At the PBEsol on r2SCAN+rVV10 geometries level, (Sr_Hf, V_O) defect pair at the 180° domain wall parallel to (100) in the polar orthorhombic Pca2₁ phase of Hf$_{0.5}$Zr$_{0.5}$O$_2$ (tetragonal distortion pattern reversed, polar layers aligned, cation layers alternating along c, charge state 0, defect pair at (0, 0, 0) and (0.25, -0.25, 0.25) in the nonpolar parent cell, 3-fold coordinated O site, wall area 51 Å² per pair) (remark: not checked against measurements) shows an abs(ΔE) between the two domains of 0.005 eV.
According to r2SCAN+rVV10, N-for-O substitution at the (010)-plane 180° ferroelectric domain wall in o-phase (Pca2_1) Hf$_{0.5}$Zr$_{0.5}$O$_2$ (with the tetragonal pattern kept and the polar layers in register, cations ordered in planes that alternate along c, at -1% biaxial strain across the polar axis, charge -1, defect at (0.25, 0.75, 0.25) of the non-polar parent's cell, 3-fold O site, one defect per 53 Å² of wall) (remark: not checked against measurements; uncorrected for its images' field, which can attract the wall) has an abs(ΔE) between the two domains of 0.043 eV.
According to r2SCAN on r2SCAN+rVV10 geometries, La-for-Hf substitution at the (010)-plane 180° ferroelectric domain wall in o-phase (Pca2_1) Hf$_{0.5}$Zr$_{0.5}$O$_2$ (tetragonal pattern kept, polar layers in register, cations ordered in planes alternating along c, -1% biaxial strain across the polar axis, charge -1, defect at (0, 0, 0) of the non-polar parent cell, one defect per 53 Å² of wall) (remark: not checked against measurements; uncorrected for its images' field, which can attract the wall) has an abs(ΔE) between the two domains of 0.001 eV.